Calculated properties

Task: estimate the r2SCAN ΔSCF on r2SCAN+rVV10 geometries result for a Cl atom (in Cl5Si2; bonded to Si; one of 5 alike) of reacted Si2Cl6 (split into Cl5H2NSi2 (with NH2 from the slab, with no bond to the surface) and Cl (on Al)) on NH<sub>2</sub>/NH<sub>3</sub>-terminated AlN(0001) (3:1, one adsorbate on each top Al atom) (adsorbate coverage of 1.00 per nm²) (remark: its lab check passed, but had no case like this; the slab has an unscreened polarization field; the slab's own field lowers the top's lines by roughly 0.55 eV against the substrate's; other products may be lower).
Answer: BE(Cl 2p3/2) relative to E<sub>vac</sub> of the surface prior to adsorption (single-line experimental calibration) 204.61 eV

Task: estimate the r2SCAN+rVV10 result for the polar Pca2₁ phase of ZrO<sub>2</sub> with 6.25 cat.% Ga and compensating vacancies on 1.56% of O sites (Zr<sub>30</sub>Ga<sub>2</sub>O<sub>63</sub> SQS (one configuration), (001) film, in-plane strain +2% biaxial, single domain, long axis labelled 1, polarization axis labelled 3 with its sense taken from the fluorite parent) (remark: not checked against measurements).
Answer: C11 232 GPa, C22 349 GPa, C33 355 GPa, C23 117 GPa, C13 78 GPa and C12 70 GPa

Q: What does r2SCAN+rVV10 give for a T-phase (P42/nmc) Hf<sub>0.5</sub>Zr<sub>0.5</sub>O<sub>2</sub> (001) film with 6 layers of metal ions and vacuum on both sides (hkl relative to a 3.6 Å × 3.6 Å × 5.2 Å cell, alternating Hf and Zr cation planes, each surface covered with 2 HCl per 26 Å² cell) (remark: not checked against measurements; sensitive to the arrangement of H; the k-mesh can miss a band edge)?
A: The IP (average of both sides) is 8.11 eV, the electron affinity χ (two-surface average) is 4.30 eV and the calculated band gap (counting any surface states) is 3.8 eV.

Task: estimate the PBE0-D3(BJ)//ωB97X-D3(BJ) result for the gas-phase dissociative ionization e⁻ + HCHO → CH2⁺ + O + 2 e⁻ (remark: not checked against measurements).
Answer: thermochemical threshold E<sub>th</sub>(0 K) 17.96 eV

Q: What does r2SCAN+rVV10 with PBEsol's Born charges and ε∞ give for the perovskite polymorph of BaZrO<sub>3</sub> (fully relaxed, space group I4/mcm, pseudocubic a ≤ b ≤ c, single-domain response at constant strain, 0 K) (remark: not checked against measurements; its symmetry isn't settled)?
A: The ΔD/(ε<sub>0</sub> ΔE) along a between E = ±1 MV/cm is 48.4, the ΔP<sub>a</sub> at E = 1 MV/cm is 4.20 μC/cm2 and the volumetric energy density on charging to 1 MV cm⁻¹ along a is 2.09 J/cm³.

Q: What does r2SCAN+rVV10 give for the reaction Mo(PhEt)2 → C16H19Mo* + H* (by C-H scission, on the surface's metal atoms; Mo(PhEt)2 = bis(ethylbenzene)molybdenum) at a full inhibitor layer of ethanol (bound by EtOH → C2H5O* + ½ H2; 6.7 per nm²) on TiN (100), bare (1.78 nm² supercell) (remark: not checked against measurements; other bonds change too)?
A: The reaction energy to the adsorbed products, relative to the separated reactants is 1.78 eV.

Task: estimate the transition-state theory on r2SCAN+rVV10 result for tetrakis(tert-butoxo)hafnium adsorbed on a full inhibitor layer of butylphosphonic acid (bound by BuPO3H2 + OH* → PC4H10O3* + H2O; 3.3 per nm²) on a-HfO<sub>2</sub> with an OH site density of 6.7 sites/nm² (1.19 nm² supercell) (remark: not checked against measurements; crowded by its periodic images; one patch of a glass that a learned potential made; with estimated vibrations).
Answer: k<sub>B</sub> T² d ln k<sub>des</sub>/dT for molecular desorption at 250 °C 0.89 eV, log10 A (s⁻¹), molecular desorption, 250 °C 20.8, log10 k<sub>des</sub> (k<sub>des</sub> in s⁻¹) for desorption of the intact molecule at 150 °C 10.2 and log10 k<sub>des</sub> (k<sub>des</sub> in s⁻¹) for desorption of the intact molecule at 250 °C 12.2

Q: What does HSE06 at r2SCAN's lattice give for Si-site Hf complexed with Si-site Mg in beta-Si<sub>3</sub>N<sub>4</sub> (charge 0, C1 symmetry, local vibrational mode: the 2nd highest of 4, mostly of atoms other than the defect's Mg) (remark: may lie within the host's longitudinal optical band)?
A: The harm. freq. is 1175 cm⁻¹.